First-principles data

Ni(CH$_{2}$CHCH$_{2}$)$_{2}$ adsorbed on δ-Ni$_{2}$Si(100) (b < a < c setting) with Ni termination
functional: optB88-vdW//rev-vdW-DF2
remark: the same calculation in rev-vdW-DF2 missed its lab check
binding energy to the surface (negative if bound): -2.72 eV
E$_{form}$ (ref. Ni(s), CH$_{4}$(g), H$_{2}$(g)): 4.55 eV